crystal, symmetry, case, theory, remark, result
SrMgZnF₆, "P312, no. 149", (0001)-plane biaxial strain: +0.5%, PBEsol, -, total energy per atom referenced to zero strain 0.182 meV atom⁻¹; avg. in-plane stress (+ = tension) 0.523 GPa
Pt₅NiCu₄, "P4/mmm, no. 123", -, r2SCAN, doubtful: it includes the strain energy of another functional's geometry, E_form -0.2 eV atom⁻¹
BaLaS2Br, P4/nmm, -, r2SCAN, -, calculated band gap 0.0 eV
Zn2PN3, Cmc21, -, GLLB-SC, -, calculated Eg (direct) 4.886 eV